{"compound": "CoCu", "space_group": "P6_3/mmc", "method": "DFT (LDA)", "DOS near EF (about ±0.2 eV) [states/eV per atom]": 1.166, "⟨vF⟩ [10⁵ m/s]": 2.893, "spin polarisation in the vicinity of the Fermi level [%]": -67.01, "highest spin moment of any atom [Bohr magnetons]": 1.533}
{"compound": "Zr2VN3", "space_group": "P-3m1", "system": "lattice fixed to that of Zr2NbN3", "method": "DFT-PBE", "DOS near EF (about ±0.2 eV) [states/eV per atom]": 0.671, "spin polarisation in the vicinity of the Fermi level [%]": 41.59, "highest spin moment of any atom [Bohr magnetons]": 0.989}
{"compound": "In2GaBTe6", "space_group": "P-6m2", "method": "DFT-PBEsol", "DOS near EF (about ±0.2 eV) [states/eV per atom]": 0.406}
{"compound": "Zn4ZrP2Bi2", "space_group": "P4/mmm", "method": "LAK", "DOS near EF (about ±0.2 eV) [states/eV per atom]": 0.268}
{"compound": "CoVSi2", "space_group": "P4/mmm", "method": "DFT-r2SCAN", "DOS near EF (about ±0.2 eV) [states/eV per atom]": 0.756, "⟨vF⟩ [10⁵ m/s]": 2.413}
{"compound": "Sr2MnVO6", "space_group": "P4/mmm", "method": "DFT-PBE", "DOS near EF (about ±0.2 eV) [states/eV per atom]": 0.210, "spin polarisation in the vicinity of the Fermi level [%]": -23.69, "highest spin moment of any atom [Bohr magnetons]": 2.864}
{"compound": "TiWSi4", "space_group": "F222", "system": "ε_biax = -0.8% in the (001) plane", "method": "DFT-PBEsol", "DOS near EF (about ±0.2 eV) [states/eV per atom]": 0.331, "strain energy [meV per atom]": 2.035, "mean biaxial stress (tension positive) [GPa]": -2.825}
{"compound": "TaGe", "space_group": "F-43m", "method": "DFT-r2SCAN", "DOS near EF (about ±0.2 eV) [states/eV per atom]": 0.700, "⟨vF⟩ [10⁵ m/s]": 4.257}
{"compound": "Zr6CN3", "space_group": "R3", "system": "+2.25% uniaxial strain parallel to [0001]", "method": "revPBE", "DOS near EF (about ±0.2 eV) [states/eV per atom]": 0.631}
{"compound": "TaNb2C3", "space_group": "Cm", "system": "on the lattice of TaNb2N3", "method": "DFT-PBE", "DOS near EF (about ±0.2 eV) [states/eV per atom]": 0.743}
{"compound": "Ge-IV", "method": "GFN1-xTB (tight binding)", "DOS near EF (about ±0.2 eV) [states/eV per atom]": 0.176}
{"compound": "TaOS", "space_group": "Pmn2_1", "system": "pressurized to 6 GPa", "method": "LAK", "DOS near EF (about ±0.2 eV) [states/eV per atom]": 0.445}
{"compound": "VPtSe4", "space_group": "C2/m", "system": "ε_biax = -1.6% in the (100) plane", "method": "RPBE", "DOS near EF (about ±0.2 eV) [states/eV per atom]": 0.407, "spin polarisation in the vicinity of the Fermi level [%]": 60.09, "highest spin moment of any atom [Bohr magnetons]": 1.371}
{"compound": "V8CO", "space_group": "P4/mmm", "system": "at 6 GPa", "method": "DFT-r2SCAN", "DOS near EF (about ±0.2 eV) [states/eV per atom]": 1.140}
{"compound": "In3PSb2", "space_group": "I4/mmm", "method": "DFT (LDA)", "DOS near EF (about ±0.2 eV) [states/eV per atom]": 0.562}
{"compound": "GeZrBi2Br2", "system": "sheet, on the lattice of HfZrBi2Br2", "method": "DFT-PBEsol", "remark": "doubtful", "DOS near EF (about ±0.2 eV) [states/eV per atom]": 0.537}
{"compound": "CePd2Ge2", "space_group": "I4/mmm", "system": "at 8 GPa", "method": "DFT-PBEsol", "DOS near EF (about ±0.2 eV) [states/eV per atom]": 1.343}
{"compound": "VPtS4", "space_group": "P2/m", "system": "pressurized to 0.5 GPa", "method": "DFT-PBE", "DOS near EF (about ±0.2 eV) [states/eV per atom]": 0.418, "spin polarisation in the vicinity of the Fermi level [%]": 75.30, "highest spin moment of any atom [Bohr magnetons]": 1.116}
{"compound": "Sc2MnS4Cl2", "space_group": "I4/mmm", "system": "+2.25% shear, axes [110] and [001]", "method": "DFT-PBE", "DOS near EF (about ±0.2 eV) [states/eV per atom]": 0.552, "highest spin moment of any atom [Bohr magnetons]": 3.300, "strain energy [meV per atom]": -1.975, "shear stress τ [GPa]": 0.000}
{"compound": "fluorite-type CoSi2", "space_group": "Fm-3m", "method": "DFT-PBEsol", "DOS near EF (about ±0.2 eV) [states/eV per atom]": 0.339, "⟨vF⟩ [10⁵ m/s]": 7.546}
{"compound": "GaS", "space_group": "F-43m", "method": "r2SCAN+D3(BJ)-ATM", "DOS near EF (about ±0.2 eV) [states/eV per atom]": 0.786, "⟨vF⟩ [10⁵ m/s]": 3.858, "energy difference ΔE with respect to the R-3m phase [meV per atom]": 587.8}
{"compound": "ZrW2NbC4", "space_group": "Pmm2", "system": "pressurized to 5 GPa", "method": "LAK", "DOS near EF (about ±0.2 eV) [states/eV per atom]": 0.510}
{"compound": "Re2ZnAl", "space_group": "P4/mmm", "method": "DFT-PBE", "DOS near EF (about ±0.2 eV) [states/eV per atom]": 0.927, "⟨vF⟩ [10⁵ m/s]": 5.333}
{"compound": "Co2Pd2GeSi3", "space_group": "Pm", "method": "revPBE", "DOS near EF (about ±0.2 eV) [states/eV per atom]": 0.314}